When the solute Ag on the (111) surface of Ni in Fm-3m (unreconstructed, with the B step (close-packed, with a triangular microfacet), on the vicinal (332) surface with terraces 11.3 Å wide, one Ag per 7.3 Å of step, with Ag as an adatom on the terrace, in an fcc hollow) is calculated with r2SCAN+rVV10 on rescaled PBEsol geometries, the magnetic moment of Ag is 0.0 μB.